DFT results

Rh₃In (I4/mmm, tetragonal), (100) surface plane, 5.9 Å film by r2SCAN+SOC => electron work function 4.80 eV